First-principles data

We ran PBEsol ΔSCF on r2SCAN+rVV10 geometries on an O atom (in COS; bonded to C, and to Si of the surface; accepting an H bond from O) of reacted COS (turned into C2H3OS (with CH3 from the slab, on Si)) on TMS-functionalized α-cristobalite SiO2(101) with 2.4 O-TMS and 2.4 OH per nm² (coverage 0.61 per nm²) (remark: its lab check passed, but had no case like this; one of several forms of this termination; other products may be lower) and found that its O 1s binding energy (referenced to the vacuum level of the adsorbate-free surface, calibrated to one measured line) is 537.86 eV and its ΔEB(O 1s) relative to the substrate line is 0.63 eV.
When a surface O atom (bonded to 2 Hf, and to Hf of the adsorbate; 0.7 Å below the adsorbate-free surface's top heavy atom; one of 2 alike) beside the adsorbed product of the step O-Hf(NMe2)3* + H2O → O-Hf(NMe2)2(OH)* + HNMe2 (earlier: Hf(NMe2)4 binds at O-H and loses NMe2 as HNMe2) on HfO2(001) (monoclinic, hydroxylated, bridging OH at 7.6 nm⁻²) (coverage 0.95 per nm²) is calculated with HSE06 ΔSCF on r2SCAN+rVV10 geometries (remark: its lab check passed, but had no case like this; the product may have lower forms), the O 1s binding energy (referenced to the vacuum level of the adsorbate-free surface, calibrated to one measured line) is 534.86 eV and the ΔEB(O 1s) relative to the substrate line is -0.46 eV.
We ran PBEsol ΔSCF on r2SCAN+rVV10 geometries on an O atom (bonded to C, and to Zn of the surface) of intact adsorbed HCOOH on fluorinated wurtzite ZnO(10-10) with 11.9 F per nm² (coverage 0.75 per nm²) (remark: its lab check passed, but had no case like this; the surface is metastable, as it has a lower form; at best metastable, as a reacted form is lower) and found that its O 1s binding energy (referenced to the vacuum level of the adsorbate-free surface, calibrated to one measured line) is 539.09 eV and its ΔEB(O 1s) relative to the substrate line is 1.90 eV.
We ran HSE06 ΔSCF on r2SCAN+rVV10 geometries on a surface O atom (bonded to 2 Al, and to W of the adsorbate; accepting an H bond from O; level with the adsorbate-free surface's top heavy atom) beside the adsorbed product of the step O-H* + W(NtBu)2(NMe2)2 → O-W(NtBu)2(NMe2)* + HNMe2 on hydroxylated α-Al2O3(0001), with 15.3 bridging OH per nm² (coverage 0.73 per nm²) (remark: its lab check passed, but had no case like this; the product may have lower forms) and found that its O 1s binding energy (referenced to the vacuum level of the adsorbate-free surface, calibrated to one measured line) is 533.57 eV and its ΔEB(O 1s) relative to the substrate line is -0.58 eV.